First-principles data

Task: estimate the optB88-vdW//rev-vdW-DF2 result for the step RuF* + H* ⟶ HF* + Ru* on the Ru(0001) slab (remark: the same calculation in rev-vdW-DF2 missed its lab check; the saddle is only one stage's, and another may be higher; DFT didn't follow the whole path).
Answer: energy barrier measured from the isolated adsorbed reactants 1.60 eV

Q: What does RPBE//rev-vdW-DF2 give for the Langmuir–Hinshelwood step IrCl* + H* → Ir* + HCl* on the Al/Ir-terminated (110) face of IrAl?
A: The energy barrier measured from the isolated adsorbed reactants is 1.87 eV.

Task: estimate the optB88-vdW//rev-vdW-DF2 result for the reaction Al(C2H5)3* + RuF5* → Al(C2H5)3F* + RuF4* on Al-terminated RuAl(100) (remark: the same calculation in rev-vdW-DF2 missed its lab check; a lower minimum lies just before the saddle; only an estimate, as no saddle converged; further bonds break past the saddle).
Answer: energy barrier measured from the isolated adsorbed reactants 0.17 eV

Q: What does optB88-vdW//rev-vdW-DF2 give for the reaction NbF* + H* → Nb* + HF* on Si-terminated NbSi2(10-12) (remark: the same calculation in rev-vdW-DF2 missed its lab check; only an estimate, as no saddle converged; the top lies below the separated reactants or products)?
A: The energy barrier measured from the isolated adsorbed reactants is 2.34 eV.

Q: What does optB88-vdW//rev-vdW-DF2 give for the reaction MoO2Br2* + Al* → MoO2Br* + AlBr* on Mo(110) (remark: the same calculation in rev-vdW-DF2 missed its lab check; close to its periodic image, so may depend on the cell's size)?
A: The energy barrier measured from the isolated adsorbed reactants is 0.88 eV.

Q: What does RPBE//rev-vdW-DF2 give for the formation of HF* and Pt* from PtF* and H* on the Si-terminated (011) surface of PtSi (lattice constants b < a < c)?
A: The energy barrier measured from the isolated adsorbed reactants is 1.62 eV.

Task: estimate the rev-vdW-DF2 result for the MoBr4* + SiCl3* → MoBr3* + SiBrCl3* step on the (110) surface of Mo3Si with Si termination (remark: this method missed its lab check).
Answer: energy barrier measured from the isolated adsorbed reactants 0.91 eV

Task: estimate the RPBE//rev-vdW-DF2 result for the reaction Rh(CH2CHCH2)(CO)2* + O* → Rh(CO)2* + CH2CH(CH2)O* on Rh(211) (remark: a lower path, on which other bonds change too, may exist).
Answer: energy barrier measured from the isolated adsorbed reactants 2.72 eV

Task: estimate the optB88-vdW//rev-vdW-DF2 result for the surface reaction Al(CH3CH(CH2)CH3)2(ads) + CuI(ads) → Al(CH3CH(CH2)CH3)2I(ads) + Cu(ads) on θ-CuAl2(001) with Al termination (remark: the same calculation in rev-vdW-DF2 missed its lab check; the barrier may be too low, as DFT didn't follow the whole path).
Answer: energy barrier measured from the isolated adsorbed reactants 0.92 eV

Q: What does rev-vdW-DF2 give for the step in which adsorbed BH3 and adsorbed Cl react to give adsorbed BH2 and adsorbed HCl on Ni(111) (remark: this method missed its lab check; probably too high; only an estimate, as no saddle converged)?
A: The energy barrier measured from the isolated adsorbed reactants is 1.81 eV.

Q: What does optB88-vdW//rev-vdW-DF2 give for the step in which adsorbed CH3OH and adsorbed O react to give adsorbed CH3O and adsorbed OH on W(110) (remark: the same calculation in rev-vdW-DF2 missed its lab check; a lower minimum lies just before the saddle)?
A: The energy barrier measured from the isolated adsorbed reactants is 0.33 eV.

Task: estimate the RPBE//rev-vdW-DF2 result for the step Si2H6* + F* → SiH3SiH2* + HF* on the Si-terminated (112) facet of the tetragonal phase of WSi2.
Answer: energy barrier measured from the isolated adsorbed reactants 2.05 eV

Q: What does r2SCAN+rVV10//rev-vdW-DF2 give for AlH(CH3)2Cl* + Ti(CH3)Cl2* -> Ti(CH3)2Cl2* + AlH(CH3)Cl* on γ-TiAl(110) with Al termination (remark: the same calculation in rev-vdW-DF2 missed its lab check; a bond is so stretched that an adsorbate may be little more than its pieces; the energy of spin polarization is rev-vdW-DF2's; close to its periodic image, so may depend on the cell's size; a lower path, on which other bonds change too, may exist; the barrier may be far too high, as the path may not begin at the reactant's lowest pose; only an estimate, as no saddle converged; the slab's lower magnetic state isn't used)?
A: The energy barrier measured from the isolated adsorbed reactants is 0.89 eV.

Q: What does optB88-vdW//rev-vdW-DF2 give for the reaction Rh(Me-amd)(CO)2* + H* → Rh(CO)2* + HMe-amd* on Si-terminated MnP-type RhSi(011) (axes b < a < c) (HMe-amd: N,N'-dimethylacetamidine, Me-amd: N,N'-dimethylacetamidinate) (remark: the same calculation in rev-vdW-DF2 missed its lab check)?
A: The energy barrier measured from the isolated adsorbed reactants is 0.62 eV.

Q: What does r2SCAN+rVV10//rev-vdW-DF2 give for the reaction MoO2Cl2* + H* → MoO2Cl* + HCl* on Si-terminated hexagonal MoSi2(10-11) (remark: the same calculation in rev-vdW-DF2 missed its lab check; the saddle is only one stage's, and another may be higher; DFT didn't follow the whole path)?
A: The energy barrier measured from the isolated adsorbed reactants is 1.63 eV.

Q: What does r2SCAN+rVV10//rev-vdW-DF2 give for the reaction H2O* + F* → HF* + OH* on Ir(111) precovered with 13.6 F per nm² (1.03 nm² cell) (remark: the same calculation in rev-vdW-DF2 missed its lab check on clean surfaces' barriers; the barrier may be too low, as DFT didn't follow the whole path)?
A: The energy barrier measured from the isolated adsorbed reactants is 0.66 eV.

Task: estimate the r2SCAN+rVV10//rev-vdW-DF2 result for the reaction MoI2* + H* → MoI* + HI* on Mo/N-terminated β-Mo2N(001) (remark: the same calculation in rev-vdW-DF2 missed its lab check; the program warned about an electronic state; probably too high; only an estimate, as no saddle converged; the top lies below the separated reactants or products).
Answer: energy barrier measured from the isolated adsorbed reactants 2.31 eV

Task: estimate the optB88-vdW//rev-vdW-DF2 result for the reaction of adsorbed Ta(CH3O)2(NH) with adsorbed H to form adsorbed Ta(CH3O)(NH) and CH3OH on the N-terminated (10-11) surface of ε-TaN (remark: the same calculation in rev-vdW-DF2 missed its lab check; the saddle is only one stage's, and another may be higher; DFT didn't follow the whole path).
Answer: energy barrier measured from the isolated adsorbed reactants 3.02 eV

Q: What does rev-vdW-DF2 give for the reaction ScCp2* + H* → Sc(Cp)* + CpH* on Al/Sc-terminated Al3Sc(111) (remark: this method missed its lab check; only an estimate, as no saddle converged)?
A: The energy barrier measured from the isolated adsorbed reactants is 1.31 eV.

Q: What does RPBE//rev-vdW-DF2 give for the elementary step *IrCl(CO)3 + *H → *Ir(CO)3 + *HCl on the Si-terminated (011) surface of IrSi (b < a < c setting) (remark: the barrier may be too low, as DFT didn't follow the whole path; a much lower path may exist)?
A: The energy barrier measured from the isolated adsorbed reactants is 1.26 eV.

Q: What does rev-vdW-DF2 give for the elementary step TaBr5(ads) + Si(ads) → TaBr4(ads) + SiBr(ads) on the Si-terminated (10-12) surface of TaSi2 (remark: this method missed its lab check; the barrier may be far too high, as the path may not begin at the reactant's lowest pose)?
A: The energy barrier measured from the isolated adsorbed reactants is 1.11 eV.

Task: estimate the optB88-vdW//rev-vdW-DF2 result for the reaction CoCl2* + H* → CoCl* + HCl* on Co/Si-terminated CoSi2(110) (remark: the same calculation in rev-vdW-DF2 missed its lab check).
Answer: energy barrier measured from the isolated adsorbed reactants 1.64 eV

Q: What does rev-vdW-DF2 give for the reaction RuCl4* + SiCl3* → RuCl3* + SiCl4* on Ru/Si-terminated CsCl-type RuSi(110) (remark: this method missed its lab check; the barrier may be too low, as DFT didn't follow the whole path; only an estimate, as no saddle converged)?
A: The energy barrier measured from the isolated adsorbed reactants is 1.31 eV.

Q: What does RPBE//rev-vdW-DF2 give for the reaction ZrCl2* + H* → ZrCl* + HCl* on Si-terminated ZrSi2(021) (axes c < a < b) (remark: the top lies below the separated reactants or products)?
A: The energy barrier measured from the isolated adsorbed reactants is 1.78 eV.